Calculated properties

Within r2SCAN meta-GGA, Al6Mn6Y (Imm2, #44) is found to have an average Bader volume of Y of 15.4 Å³, an average Bader volume of Mn of 16.6 Å³ and an average Bader volume of Al of 14.6 Å³. Within r2SCAN meta-GGA, SnZn3 (P-1, #2) is found to have an imaginary part of the interband dielectric function at 3 eV of 13 and an imaginary part of the interband dielectric function at 5 eV of 2.2. Within r2SCAN meta-GGA, Mo2AgRb3O8 (P-3m1, #164) is found to have a minimum molybdenum–oxygen bond distance d_min of 1.75 Å, a minimum silver–oxygen bond distance d_min of 2.47 Å and a minimum rubidium–oxygen bond distance d_min of 2.72 Å. Within r²SCAN+rVV10, C16H11FeNO5S2 (P-1, #2) is found to have an average Bader volume of N of 15.7 Å³, an average Bader volume of H of 6.1 Å³, an average Bader volume of Fe of 9.4 Å³, an average Bader volume of C of 9.9 Å³, an average Bader volume of O of 18.8 Å³ and an average Bader volume of S of 25.5 Å³. HfTeS4 (P2/m, #10) was studied in r²SCAN+rVV10, where its elastic tensor component C44 equals 9.1 GPa, its elastic tensor component C55 equals 10.8 GPa, its elastic tensor component C66 equals 51.4 GPa, its elastic tensor component C15 equals 4.4 GPa, its elastic tensor component C25 equals -4.4 GPa and its elastic tensor component C35 equals -0.2 GPa. Within r2SCAN meta-GGA, AlTaHf2 (P4/mmm, #123) is found to have a perceptual lightness L* of 74, an a* (CIELAB colour) of 2, a b* (CIELAB color) of -5 and a CIELAB chroma of 5. Within r²SCAN+U, TaNiBa2O6 (Fm-3m, #225) is found to have a partial DOS of Ba 5d states at E_F per eV and Ba atom of 0.003, a partial DOS of Ni 3d states at E_F per eV and Ni atom of 0.29, a partial DOS of Ta 5d states at E_F per eV and Ta atom of 0.029 and a partial DOS of O 2p states at E_F per eV and O atom of 0.22. Within r²SCAN+rVV10, BiSnInSr (Pmmm, #47) (remark: metallic, and in good metals electrons carry most of the heat) is found to have a B/G ratio of 2.19, a longitudinal acoustic velocity of 3.03 km s⁻¹, a shear sound velocity of 1.62 km s⁻¹, an average sound speed v_avg of 1.81 km s⁻¹, a T_D of 174 K and a minimum lattice thermal conductivity of 0.37 W/(m·K). Within HSE06 hybrid DFT, AgMnH2Cl8 (C2/m) is found to have a calculated bandgap energy of 1.60 eV. Within r²SCAN + SOC, Rb4H2ClF (P2/m) is found to have a spin splitting ΔE_VB of 0.00 meV, a VB spin-splitting coefficient α of 0.00 eV Å, a spin splitting of the conduction band of 0.00 meV and a SOC-induced spin-splitting parameter α (conduction band) of 0.00 eV Å. Within r²SCAN+U, Co4La2Ba6O15 (Cc, #9) is found to have an average partial charge on barium by Bader partitioning of 1.56 e, an average partial charge on lanthanum by Bader partitioning of 2.12 e, an average partial charge on cobalt by Bader partitioning of 1.54 e and an average partial charge on oxygen by Bader partitioning of -1.32 e. Within r2SCAN meta-GGA, Co3Mn (Immm, #71) is found to have a partial DOS of Mn 3d states at E_F per eV and Mn atom of 0.25 and a partial DOS of Co 3d states at E_F per eV and Co atom of 0.48. CuNi3Nb2 (P63/mmc, #194) was studied in r2SCAN meta-GGA, where its V_zz(Nb) equals -0.58 ×10²¹ V/m², its Nb-site field-gradient asymmetry parameter equals 0.00, its size of the Nb NMR quadrupolar coupling C_Q equals 4.48 MHz, its highest Nb NQR frequency equals 0.746 MHz, its V_zz(Ni) equals 0.91 ×10²¹ V/m² and its Ni-site field-gradient asymmetry parameter equals 0.27. Within r²SCAN+rVV10, CuYSrTe2S (Cmcm, #63) is found to have a V_zz(Sr) of -0.42 ×10²¹ V/m², a Sr-site field-gradient asymmetry parameter of 0.71, a size of the Sr NMR quadrupolar coupling C_Q of 3.12 MHz, a highest Sr NQR frequency of 0.498 MHz, a V_zz(Y) of -1.25 ×10²¹ V/m² and an Y-site field-gradient asymmetry parameter of 0.71. IrSnO4 (Cmmm, #65) was studied in r2SCAN meta-GGA, where its V_zz(Sn) equals -6.02 ×10²¹ V/m² and its Sn-site field-gradient asymmetry parameter equals 0.54. Sn5Ru3Sc2 (I-43m, #217) was studied in r2SCAN meta-GGA, where its partial DOS of Sc 3d states at E_F per eV and Sc atom equals 0.36, its partial DOS of Ru 4d states at E_F per eV and Ru atom equals 0.49, its partial DOS of Sn 5s states at E_F per eV and Sn atom equals 0.048 and its partial DOS of Sn 5p states at E_F per eV and Sn atom equals 0.38.